| Crystal | Space group | System | Theory | Remark | Result | experiment |
|---|---|---|---|---|---|---|
| Hf2TlC | P63/mmc | - | MS-PBEl | doubtful: it includes the strain energy of another functional's geometry | heat of formation -0.70 eV per atom | - |
| Cu2I3 | Cc | - | DFT-r2SCAN | - | average volume per atom 31.0 A^3/atom | - |
| ZnNiCoGe | F-43m | (110) facet, film 4.0 angstroms in thickness | HSE12s | - | calculated energy gap 0.00 eV | - |
| magnesium ferrite | P2/m | substitutional Sn impurity at the Fe site, 1 out of 8 | r2SCANh | - | calculated maximum bandgap in the neighbourhood of the Fermi energy 1.590 eV; calculated energy gap between occupied and unoccupied states 0.484 eV; total magnetic moment per cell 4 μ_B; max. atomic spin moment ms 3.788 μ_B | - |
| In6Pt | P4/mmm | substitutional Co impurity at the Pt site, 1 out of 4 | DFT-PBEsol | - | substitution energy E_sub 1.44 eV | - |
| Sc6As5Se | C2/m | (010) facet, film 11.5 angstroms in thickness | DFT-PBEsol | - | workfunction 4.09 eV | - |
| GaMn2Ge | I4mm | (110) facet, film 7.7 angstroms in thickness | DFT-PBEsol | doubtful | net magnetic moment μ 0.02 μB per atom | - |
| InAu6Sb | P-6m2 | - | MACE-MPA-0 (machine-learned potential) | - | B0 100 GPa | - |
| ZnCuPtTa | F-43m | substitutional Fe impurity at the Pt site, 1 out of 8 | BEEF-vdW | doubtful: it includes the strain energy of another functional's geometry | substitution energy E_sub 1.43 eV | - |
| TiNb2V3N6 | P1 | - | DFT-HSE06 | - | mean density of states in a window of roughly ±0.4 eV centred on EF 0.351 states/eV per atom | - |
| AuLaO | R-3m | (11-20) facet, film 8.1 angstroms in thickness | SCAN+rVV10 | - | ionization potential 4.09 eV | - |
| CuPdHf | P4/mmm | - | DFT-r2SCAN | - | unit-cell parameter a 3.363 Å; c-axis length 8.419 Å; density 12.16 g/cm^3; average nearest-neighbor distance 2.743 Å; smallest interatomic separation 2.722 Å | - |
| Cu4Pd5 | I4/mmm | (101) facet, film 6.7 angstroms in thickness | r2SCAN+SOC | - | mean density of states in a window of roughly ±0.2 eV centred on EF 0.831 states/eV per atom | - |
| TiYMg6 | P4/mmm | substitutional Sc impurity at the Y site, 1 out of 4 | PBEsol+DMFT | - | maximum long-time d-shell magnetic moment in the paramagnetic phase 2.045 μ_B; largest instantaneous d-shell magnetic moment 2.530 μ_B | - |
| FeSn2 | Fmmm | As substituting for Fe, 1 in 12 | SOGGA | - | mean density of states in a window of roughly ±0.4 eV centred on EF 0.674 states/eV per atom; DOS spin polarization near EF 1.72 %; total magnetic moment per cell 1.784 μ_B; max. atomic spin moment ms 2.090 μ_B | - |
| Na2RbCsSe2 | P4mm | neutral antisite Na on the Rb sublattice, 24-atom simulation cell, with respect to the elemental phases | DFT-PBEsol | - | ΔEf 0.63 eV | - |
| WMoSSe3 | R3m | F substituting for S, 1 in 4 | DFT-PBEsol | - | calculated energy gap between occupied and unoccupied states 0.000 eV | - |
| PdTi8Si2Sb4 | C2 | - | DFT-r2SCAN | - | unit-cell parameter a 11.45 Å; cell parameter along the b axis 10.31 Å; c-axis length 4.992 Å | - |
| Bi2ZnRa2 | Ibam | - | PET-MAD-S 1.6 (machine-learned potential) | - | lowest q = 0 optical phonon frequency ν_opt (minus sign if imaginary) 45.89 cm^-1 | - |
| CoHfSi | I4/mmm | (100) facet, film 7.4 angstroms in thickness | mBEEF | - | workfunction 4.27 eV | - |
| pentavanadium octasulfide | C2/m | substitutional P impurity at the vanadium site (site 1 of 3), P doping level: 20% | PBEsol+DMFT | - | maximum long-time d-shell magnetic moment in the paramagnetic phase 1.342 μ_B; largest instantaneous d-shell magnetic moment 2.147 μ_B | - |
| rock-salt cadmium(II) oxide | - | (001) facet, film 16.5 angstroms in thickness | DFT (LDA) | doubtful: it includes the strain energy of another functional's geometry | surface energy per unit area 0.89 J/m^2 | CdO (Fm-3m): mean surface energy = 0.5 J/m² (rough surface enthalpy from heat of dissolution of powder, heat of solution calorimetry) |
| CuRh3Mg4 | I4/mmm | (100) facet, film 8.7 angstroms in thickness | HISS | - | calculated energy gap 0.00 eV | - |
| Ir7Y3B2 | C2/m | neutral B vacancy, supercell size: 36 atoms | DFT-PBEsol | - | mean density of states in a window of roughly ±0.4 eV centred on EF 0.767 states/eV per atom | - |